When an MFM capacitor at V = 0 (film: Pca21 Hf0.5Zr0.5O2 (001), both electrodes: RuO2 (100) with O termination) (8 cation planes thick, ordered alloy, rutile RuO2 strained to fit the film, abrupt single-domain model, polarization counted from cubic fluorite, with 1/2 H added for each outermost cation at its top interface, polarized away from the top interface) is calculated with LDA on r2SCAN+rVV10 geometries (remark: not checked against measurements; sensitive to spin; sensitive to spin in the reference capacitor; the reference film became distorted at an interface), the shift of the top interface's electron barrier from the stoichiometric interface's is -0.56 eV. When an MFM capacitor at V = 0 (film: Pca21 Hf0.5Zr0.5O2 (001), both electrodes: TaN (111) with Ta termination) (8 cation planes thick, ordered alloy, rock-salt TaN strained to fit the film, abrupt single-domain model, polarization counted from cubic fluorite, with 1/2 O removed and 1/2 N added for each outermost cation at its top interface, polarized away from the top interface) is calculated with LDA on r2SCAN+rVV10 geometries (remark: not checked against measurements; an electrode reconstructed; an electrode reconstructed in the reference capacitor), the shift of the top interface's electron barrier from the stoichiometric interface's is 0.33 eV. We ran LDA on r2SCAN+rVV10 geometries on a shorted FeCAP made of (001)-oriented Pca21 Hf0.5Zr0.5O2 and W(110) electrodes (8 cation planes thick, ordered alloy, bcc W strained to fit the film, single domain, polarization counted from cubic fluorite, with Si in place of all the outermost cations at its top interface, polarized away from the top interface) (remark: not checked against measurements; an interface reacted) and found that its shift of the top interface's electron barrier from the stoichiometric interface's is 0.32 eV. When a shorted capacitor of polar (Pca21) Hf0.5Zr0.5O2 (111) between Ru(0001) electrodes (6 cation planes thick, ordered alloy, hcp Ru strained to fit the film, abrupt single-domain model, polarization counted from cubic fluorite, with Zr in place of all the outermost cations at its top interface, polarized toward the top interface) is calculated with r2SCAN+rVV10 (remark: not checked against measurements), the shift of the top interface's electron barrier from the stoichiometric interface's is 0.07 eV. When a wurtzite-type Al0.67Sc0.33N(0001) capacitor with Ti-terminated TiN(111) electrodes at zero bias (8 cation planes thick, ordered alloy with zigzag chains of the rarer cation, rock-salt TiN strained to fit the film, single domain, with 1/3 O added for each outermost cation at its top interface, polarized toward the top interface) is calculated with TASK on r2SCAN+rVV10 geometries (remark: not checked against measurements; the electrode is strained by up to 5.6%), the shift of the top interface's electron barrier from the stoichiometric interface's is -0.20 eV. We ran PBEsol on r2SCAN+rVV10 geometries on a wurtzite-type AlN(0001) capacitor with Ti-terminated TiN(111) electrodes at zero bias (8 cation planes thick, rock-salt TiN strained to fit the film, abrupt single-domain model, with 2/3 N added for each outermost cation at its top interface, polarized away from the top interface) (remark: not checked against measurements; an electrode reconstructed; sensitive to spin in the reference capacitor) and found that its shift of the top interface's electron barrier from the stoichiometric interface's is 0.85 eV. When an MFM capacitor at 0 V (ferroelectric: Pca21 Hf0.5Zr0.5O2 (111), both electrodes: Pt (111)) (6 cation planes thick, ordered alloy, fcc Pt strained to fit the film, abrupt single-domain model, polarization counted from cubic fluorite, with 1 O removed for each outermost cation at its top interface, polarized toward the top interface) is calculated with TASK on r2SCAN+rVV10 geometries (remark: not checked against measurements; an electrode reconstructed; the film became polar in the plane at an interface; an electrode reconstructed in the reference capacitor), the shift of the top interface's electron barrier from the stoichiometric interface's is -1.42 eV.